Compound, Case, Functional, Remark, Result
amorphous In-Zn oxide (In:Zn = 1:5), "Zn atom (bonded to 4 O; 3.31 Å from the defect) at an O vacancy (charge +2; the missing O was bonded to 2 In and 2 Zn; nearest metals Zn at 2.0 Å, In at 2.4 Å, Zn at 2.6 Å, In at 2.9 Å and Zn at 3.3 Å)", DFT (r2SCAN), "not checked against measurements; a learned potential made the glass; without the cell's charged background, about 0.2 eV higher per unit of positive charge; with the core hole its sign may differ", "Zn 1s binding energy shift without final-state effects, relative to the Zn average in the defect-free film 0.30 eV; initial-state Zn 1s core-level binding energy shift relative to the same atom in the defect-free structure -0.19 eV"
a-Ga-Zn-O (cation ratio Ga:Zn = 1:5), "Zn atom (bonded to 4 O; 3.02 Å from the defect) at an O vacancy holding two H (charge +2; as one H on metal and a hydroxyl; the missing O was bonded to 4 Zn; nearest metals Zn at 1.9 Å, Zn at 2.0 Å, Zn at 2.4 Å, Zn at 2.7 Å and Zn at 3.5 Å)", DFT (r2SCAN), "not checked against measurements; a learned potential made the glass; without the cell's charged background, about 0.2 eV higher per unit of positive charge; with the core hole its sign may differ", "Zn 1s binding energy shift without final-state effects, relative to the Zn average in the defect-free film 0.06 eV; initial-state Zn 1s core-level binding energy shift relative to the same atom in the defect-free structure 0.15 eV"
a-Ga-Zn-O (cation ratio Ga:Zn = 1:2), "Zn atom (bonded to 4 O; 3.95 Å from the defect) at interstitial H (charge -1; as H on metal; nearest metals Zn at 1.7 Å, Zn at 1.8 Å, Zn at 2.7 Å, Zn at 3.0 Å and Zn at 3.3 Å)", DFT (r2SCAN), "not checked against measurements; a learned potential made the glass; usually not the lowest form at this charge; includes a lasting rearrangement of the glass; without the cell's charged background, about 0.2 eV higher per unit of positive charge; with the core hole its sign may differ", "Zn 1s binding energy shift without final-state effects, relative to the Zn average in the defect-free film 0.10 eV; initial-state Zn 1s core-level binding energy shift relative to the same atom in the defect-free structure 0.08 eV"
amorphous In-Zn oxide (In:Zn = 1:2), "Zn atom (neighbours O at 1.85, 1.90 and 1.91 Å; nearest metal Zn at 3.03 Å), defect-free, quenched sample 7", DFT (r2SCAN), not checked against measurements; a learned potential made the glass, "Zn 1s binding energy shift without final-state effects, relative to the Zn average in the defect-free film 0.44 eV"
amorphous InGaZnO4, "Zn atom (bonded to 3 O and 1 H; to 4 O without the defect; 1.75 Å from the defect) at an O vacancy holding one H (charge -1; as H on metal; the missing O was bonded to 1 In, 2 Ga and 1 Zn; nearest metals Zn at 1.9 Å, Ga at 1.9 Å, In at 2.5 Å, Ga at 2.9 Å and Ga at 3.1 Å)", DFT (r2SCAN), "not checked against measurements; a learned potential made the glass; it may ionize in a larger cell; metals trap two of the electrons, and in HSE06 such forms are almost never as stable as charge +1; includes a lasting rearrangement of the glass; without the cell's charged background, about 0.2 eV higher per unit of positive charge; with the core hole its sign may differ", "Zn 1s binding energy shift without final-state effects, relative to the Zn average in the defect-free film 0.68 eV; initial-state Zn 1s core-level binding energy shift relative to the same atom in the defect-free structure 0.71 eV"